Simulation summary

DFT-HSE06 run on SrAuCuGe2 (space group #119), (001) biaxial strain, ε = +1.5% finished: frequency of the lowest Γ-point optical mode (negative values denote imaginary frequencies) = 34.81 cm⁻¹
PET-OMat-S (machine-learned potential) run on ordered PbSi0.5Ge1.5 (space group #8), under 4 GPa pressure finished: frequency of the lowest Γ-point optical mode (negative values denote imaginary frequencies) = 29.38 cm⁻¹
PET-OMat-S (machine-learned potential) run on Pd3PtAg2S6 (space group #164), under 16 GPa pressure finished: frequency of the lowest Γ-point optical mode (negative values denote imaginary frequencies) = 82.04 cm⁻¹
DFT-PBEsol run on wurtzite indium antimonide (space group #186) finished: frequency of the lowest Γ-point optical mode (negative values denote imaginary frequencies) = 28.09 cm⁻¹, isotropic average of the lattice thermal conductivity tensor at 300 K = 10.48 W/(m K), lattice thermal conductivity κ⊥ (normal to c) at 300 K = 10.17 W/(m K), phonon thermal conductivity along the c-axis at 300 K = 11.09 W/(m K), orientation-averaged phonon thermal conductivity at 300 K for isotopically pure material = 10.53 W/(m K); vs experimental value: InSb (F-43m): thermal conductivity = 16 W/(m K) (300 K, lattice part); InSb (cubic, F-43m): thermal conductivity = 17 W/(m K) (300 K); InSb (sphalerite, F-43m): thermal conductivity = 16 W/(m K) (300 K)
DFT-HSE06 run on SrPtP (space group #187) finished: frequency of the lowest Γ-point optical mode (negative values denote imaginary frequencies) = 107.2 cm⁻¹
optB88-vdW run on K2LiAs (space group #160) (remark: doubtful: it relaxed to a cell whose proportions differ from the given one's by over 8%) finished: frequency of the lowest Γ-point optical mode (negative values denote imaginary frequencies) = 103.9 cm⁻¹
DFT-r2SCAN run on InSn (space group #123) finished: frequency of the lowest Γ-point optical mode (negative values denote imaginary frequencies) = -25.90 cm⁻¹
DFT-PBEsol run on Zr2ZnSi2 (space group #15) finished: frequency of the lowest Γ-point optical mode (negative values denote imaginary frequencies) = 117.7 cm⁻¹
DFT-PBEsol run on In2Al5P3As4 (space group #160), -3% uniaxial deformation along [0001] finished: frequency of the lowest Γ-point optical mode (negative values denote imaginary frequencies) = 35.41 cm⁻¹, mean clamped-ion dielectric constant = 9.704, zero-frequency electronic refractive index (directional average) = 3.115
DFT-PBEsol run on ZrRh2Cu (space group #123) finished: frequency of the lowest Γ-point optical mode (negative values denote imaginary frequencies) = 144.2 cm⁻¹, e-ph resistivity at 300 K (I ∥ ab) = 18.24 micro-ohm cm, phonon-induced electrical resistivity in the c direction at 300 K = 27.64 micro-ohm cm, electron-phonon coupling strength λ = 0.325, electronic mean free path ℓ at 300 K = 7.197 nm
DFT-HSE06 run on ThTeF2 (space group #59) finished: frequency of the lowest Γ-point optical mode (negative values denote imaginary frequencies) = 63.62 cm⁻¹
MACE-MPA-0 (machine-learned potential) run on KCd2InSe4 (space group #121), (001) biaxial strain, ε = +3% (remark: doubtful: it relaxed to a cell whose proportions differ from the given one's by over 8%) finished: frequency of the lowest Γ-point optical mode (negative values denote imaginary frequencies) = 39.24 cm⁻¹
DFT-PBEsol run on AgCu (space group #194) finished: frequency of the lowest Γ-point optical mode (negative values denote imaginary frequencies) = 92.07 cm⁻¹
DFT-r2SCAN run on VAs (vanadium arsenide) (space group #109) finished: frequency of the lowest Γ-point optical mode (negative values denote imaginary frequencies) = 159.5 cm⁻¹
rVV10 run on Al2S2ClBr (space group #8) finished: frequency of the lowest Γ-point optical mode (negative values denote imaginary frequencies) = 52.46 cm⁻¹
DFT-r2SCAN run on Mg2Hg3Se3Te2 (space group #160), (0001) biaxial strain, ε = +3% finished: frequency of the lowest Γ-point optical mode (negative values denote imaginary frequencies) = 16.53 cm⁻¹